r²SCAN gives TiW2Ni in F-43m an E_form of 0.02 eV atom⁻¹.
r²SCAN predicts that TaPd2Ge3 in #62 has an E_form of -0.29 eV atom⁻¹.
r2SCAN+rVV10 predicts that Fr2SbH in #107 has an E_form of -0.40 eV atom⁻¹.
r²SCAN gives CoRuSi2 in #4 an E_form of -0.56 eV atom⁻¹.
r²SCAN predicts that AgBS2 in #122 has an E_form of -0.33 eV atom⁻¹.
r²SCAN predicts that Au2Si3Bi in #1 has an E_form of 0.05 eV atom⁻¹.
r2SCANh predicts that Na3TaS4 (sodium tetrathiotantalate) in #114 has an E_form of -1.35 eV atom⁻¹.
r²SCAN predicts that Ba3Cd2Sc2P2O5 in #139 has an E_form of -2.50 eV atom⁻¹.
r²SCAN predicts that WFe5Si2 in #115 has an E_form of -0.06 eV atom⁻¹.
r²SCAN predicts that MnInAl2 in P4/mmm has an E_form of -0.02 eV atom⁻¹.
HSE06 predicts that Rb2SnIrO6 in Fm-3m has an E_form of -1.06 eV atom⁻¹.
r²SCAN predicts that YSi2N3 in #14 has an E_form of -1.38 eV atom⁻¹.
r²SCAN gives PtSiO4 in #30 an E_form of -1.65 eV atom⁻¹.
r2SCAN+U predicts that Cu5FeO4 in P-1 has an E_form of -0.80 eV atom⁻¹.
r²SCAN predicts that Ca5GeP2 in #62 has an E_form of -1.06 eV atom⁻¹.
r²SCAN predicts that BaRh2Ge2As4 in Pc has an E_form of -0.49 eV atom⁻¹.